ordered W₀.₇₅Mo₀.₂₅O₃ in Pmmm, biaxial ε∥ = +0.8%, (010) plane / DFT (r2SCAN) / longest distance from W to its first shell of neighbours: 1.917 Å / strain normal to the (010) plane: -0.616 %
Nb₃S₇TeW in Pm, biaxial ε∥ = -1.2%, (001) plane / r²SCAN+rVV10 / longest distance from W to its first shell of neighbours: 2.416 Å / strain normal to the (001) plane: 0.335 %
Mo₄W₃ in Fmm2, under uniaxial strain of -0.8% in the [001] direction / DFT (r2SCAN) / longest distance from W to its first shell of neighbours: 2.748 Å / mean transverse strain: 0.247 %
Mg₃N₄W in C2/m, biaxial ε∥ = +1%, (001) plane / hybrid DFT (HSE06) / longest distance from W to its first shell of neighbours: 1.888 Å / strain normal to the (001) plane: -0.923 %
ScWMo4 in C2/m, -1% uniaxial strain along [001] / DFT (r2SCAN) / longest distance from W to its first shell of neighbours: 2.782 Å / mean transverse strain: 0.246 %
β-BW, biaxial ε∥ = -1.2%, (001) plane / DFT (r2SCAN) / longest distance from W to its first shell of neighbours: 2.447 Å / strain normal to the (001) plane: 1.012 %
C₄HfTaW₂ in C2/m, biaxial ε∥ = -0.8%, (001) plane / DFT (r2SCAN) / longest distance from W to its first shell of neighbours: 2.361 Å / strain normal to the (001) plane: 0.464 %
Mo₃Ta₃W₂ in Imm2, biaxial ε∥ = +1%, (010) plane / DFT (r2SCAN) / longest distance from W to its first shell of neighbours: 3.234 Å / strain normal to the (010) plane: -0.988 %
beta-O₃W in Pbcn / hybrid DFT (HSE06) / longest distance from W to its first shell of neighbours: 2.134 Å
WV3O8 in Cmmm, +1% biaxial strain in the (001) plane / DFT (r2SCAN) / longest distance from W to its first shell of neighbours: 1.948 Å / strain normal to the (001) plane: -0.713 %
CoPt₂W in Cmcm, under 4 GPa / DFT-PBEsol / longest distance from W to its first shell of neighbours: 2.790 Å / change in volume: -1.266 %